[HSE06] AgAlS2 [Pna21], (010) surface, 3.9 Å film: ionization potential = 6.99 eV
[WC] iron difluoride(110) [C2/m], 9.2 Å slab (remark: not the ground state): ionization potential = 4.43 eV
[SCAN] caesium hydride(10-10) [P63/mmc], 18.6 Å slab: ionization potential = 2.30 eV
[rev-vdW-DF2] WMoSSe3 [Pm], freestanding sheet, 1-layer slab (remark: doubtful): ionization potential = 5.71 eV
[HSE06+D3] magnesium telluride [R-3m], freestanding sheet, 1-layer slab: ionization potential = 6.52 eV
[HSE06] calcium pyroniobate(110) [C2/m], 16.4 Å slab: ionization potential = 7.68 eV
[HSE03] Hg2Zn3Se4Te(010) [R3m], 4.2 Å slab: ionization potential = 5.98 eV
[r2SCAN+D3(BJ)-ATM] lithium metagallate(110) [I-42d], 9.5 Å slab: ionization potential = 6.51 eV